Computed values

compound & space group & functional & volume per atom [Å^3/atom] \\
\hline
Hf2LaNaO6 & #123 & SevenNet-l3i5 (machine-learned potential) & 13.8 \\